Computed values

monoclinic HfO2 (space group P21/c), F on O's site next to Si on Hf's site, charge 0, spin 1/2, on the O site with 3 Hf at a mean 2.08 Å, about C1 symmetry, nucleus: O with 3 Hf at 2.09 to 2.16 Å, 2.49 Å from the atom with the most spin by DD-PBE0 on HSE06 geometries -> ¹⁷O isotropic hyperfine coupling constant -32.3 MHz, ¹⁷O anisotropic HFCC A_aniso (A∥ = A_iso + 2A_aniso) -4.73 MHz, spin-up minus spin-down electron count in the atom's Voronoi cell 0.044 electrons
α-Al₂O₃, Zn_Al-C_Al pair, charge +1, spin 1/2, about C1 symmetry, nucleus: O with 4 Al at 1.87 to 2.02 Å, 2.53 Å from the atom with the most spin by r2SCAN on HSE06 geometries (remark: in a test radical the isotropic part was over 25% off the all-electron value) -> ¹⁷O isotropic hyperfine coupling constant -15.8 MHz, ¹⁷O anisotropic HFCC A_aniso (A∥ = A_iso + 2A_aniso) -15.9 MHz